Calculated properties

* bare Al(111) slab, surface Al atom (bonded to 3 Al, and to 3 F of the adsorbate; 1.2 Å above the adsorbate-free surface's top heavy atom) beside the adsorbed product of the step WF5* → WF4* + F* (earlier: WF6 dissociates at its bond to F), coverage 0.91 per nm²: PBEsol ΔSCF on r2SCAN+rVV10 geometries (remark: its lab check passed, but had no case like this; not fully relaxed in its magnetic state; may be in another magnetic state; the product may have lower forms) E_B(Al 2p3/2) (E_F = 0, calibrated to one experimental line) 74.51 eV, Al 2p3/2 binding energy shift relative to the substrate peak 1.86 eV
* AlN(0001), with three F for every four top Al atoms, surface Al atom (bonded to 3 N; 2.0 Å below the adsorbate-free surface's top heavy atom) beside intact adsorbed acetylacetone (enol), coverage 1.00 per nm²: PBEsol ΔSCF on r2SCAN+rVV10 geometries (remark: its lab check passed, but had no case like this; the slab has an unscreened polarization field; the slab's own field lowers the top's lines by roughly 0.55 eV against the substrate's; its calibration, in a metal, may not carry over; a bond of the surface opens) Al 2p3/2 core-level binding energy (CLBE, from the surface's pre-adsorption vacuum level, aligned to one measured peak) 80.55 eV
* clean amorphous Al2O3 surface, surface Al atom (bonded to 4 O; 2.4 Å below the adsorbate-free surface's top heavy atom) beside intact adsorbed BCl3, coverage 0.90 per nm²: PBEsol ΔSCF on r2SCAN+rVV10 geometries (remark: its lab check passed, but had no case like this; one small patch, and a learned potential made the glass; its calibration, in a metal, may not carry over; at best metastable, as a reacted form is lower; a bond of the surface opens) Al 2p3/2 core-level binding energy (CLBE, from the surface's pre-adsorption vacuum level, aligned to one measured peak) 79.98 eV
* Cl-terminated Si(100)-(2×1) (one Cl per dimer atom), Al atom (in CH4Al; bonded to H and C, and to 2 Cl of the surface) of reacted AlHMe2 (split into CH4AlCl (with Cl from the slab, on Cl) and CH3 (on Si)), coverage 0.85 per nm²: PBEsol ΔSCF on r2SCAN+rVV10 geometries (remark: its lab check passed, but had no case like this; its calibration, in a metal, may not carry over; other products may be lower) Al 2p3/2 core-level binding energy (CLBE, from the surface's pre-adsorption vacuum level, aligned to one measured peak) 78.70 eV